First-principles data

[r2SCAN+D3(BJ)-ATM+SOC] Mo2WB6 in R-3m: density of states within about 0.4 eV of the Fermi energy = 0.372 states/eV per atom
[DFT (PBEsol)] Bi4 Cd1 Ga4 Se1 in R3m, on the lattice of CdGa4Sb4Se (remark: without LO-TO splitting): ω_max(Γ) = 245 1/cm
[DFT (r2SCAN)] Ge1 O4 Si1 in C222_1: atomic volume = 14.3 A^3/atom
[DFT (PBEsol)] In5AlP4As2 in P3m1, on the lattice of In5AlP4Sb2 (remark: without LO-TO splitting): ω_max(Γ) = 392 1/cm
[DFT (r2SCAN)] Au1 Ca1 F5 in P-1: E_form = -2.47 eV/atom
[DFT (r2SCAN)] Cl2 H1 Rb3 in P-3m1: length of lattice vector a = 4.547 Å, lattice constant c = 11.19 Å, density ρ = 2.721 g cm⁻³, mean NN distance = 3.193 Å
[MS-PBEl] Mg2CdHgSe4 in I-42m: effective mass of electrons = 0.14 m_e
[DFT-LDA] nickel arsenic sulfide in Pmn2_1: E_form = -0.48 eV/atom